DFT results

r²SCAN-L predicts that SnIn2Au6Sb (P-6m2) (remark: doubtful: it includes the strain energy of another functional's geometry) has an enthalpy of formation of 0.02 eV atom⁻¹.
SCAN+rVV10 gives Zn4SeTe3 (Cmmm) an enthalpy of formation of -0.20 eV atom⁻¹.
mBEEF gives MoTl2Br5I (I4mm) (remark: doubtful: it includes the strain energy of another functional's geometry) an enthalpy of formation of -0.81 eV atom⁻¹.
mBEEF gives Bi2Sb2Se3Te3 (R3m) (remark: doubtful: it includes the strain energy of another functional's geometry) an enthalpy of formation of -0.18 eV atom⁻¹.
PBEsol predicts that In3Sc5 (P4/mmm) has an enthalpy of formation of -0.39 eV atom⁻¹.
vdW-DF2 gives Hf2ZrN (P4/nmm) an enthalpy of formation of -0.85 eV atom⁻¹.
PET-OMat-S (machine-learned potential) gives IrPu2 (P-62m) an enthalpy of formation of -0.47 eV atom⁻¹.
mBEEF gives CuAgPS4 (I-4) (remark: doubtful: it includes the strain energy of another functional's geometry) an enthalpy of formation of -0.23 eV atom⁻¹.
SCAN+rVV10 predicts that CoCu3Ni4 (P4/mmm) (remark: doubtful: it includes the strain energy of another functional's geometry) has an enthalpy of formation of 0.05 eV atom⁻¹.
MS1 predicts that In2Ag6Au3 (C2/m) (remark: doubtful: it includes the strain energy of another functional's geometry) has an enthalpy of formation of -0.12 eV atom⁻¹.
SOGGA predicts that Zr4Hg (C2/m) has an enthalpy of formation of -0.13 eV atom⁻¹.
PET-OMAD-S (machine-learned potential) gives AlBiBaS4 (C2/m) an enthalpy of formation of -1.08 eV atom⁻¹.
PBEsol predicts that GaMo (Pm-3m) has an enthalpy of formation of 0.14 eV atom⁻¹.
OFR2 predicts that TaO (P4/nmm) has an enthalpy of formation of -1.76 eV atom⁻¹.
LDA predicts that IrTi2Si2 (P4/mbm) has an enthalpy of formation of -0.98 eV atom⁻¹.
MACE-MPA-0 (machine-learned potential) gives NaBi2 (Fd-3m) an enthalpy of formation of -0.12 eV atom⁻¹.
PET-MAD-S 1.6 (machine-learned potential) predicts that Te3As4 (R-3m) (remark: doubtful: it includes the strain energy of another functional's geometry) has an enthalpy of formation of 0.06 eV atom⁻¹.
vdW-DF2 predicts that BiScZn (P4/nmm) has an enthalpy of formation of -0.34 eV atom⁻¹.
HSE06 predicts that Al10WTi (P312) has an enthalpy of formation of -0.20 eV atom⁻¹.
r²SCAN+D3(BJ) gives In4Al2N3As3 (Amm2) an enthalpy of formation of 0.01 eV atom⁻¹.
r2SCAN predicts that Ni3Rh5 (I-4m2) (remark: doubtful) has an enthalpy of formation of 0.03 eV atom⁻¹.
SevenNet-0 (machine-learned potential) gives Al3CuAg4 (P2/m) an enthalpy of formation of -0.06 eV atom⁻¹.
rev-vdW-DF2 gives Y2Pt3PdZn2 (P3m1) (remark: doubtful: it includes the strain energy of another functional's geometry) an enthalpy of formation of -0.93 eV atom⁻¹.
LAK predicts that AlCrLa2O6 (P4/mmm) (remark: not the ground state; doubtful: it includes the strain energy of another functional's geometry) has an enthalpy of formation of -3.43 eV atom⁻¹.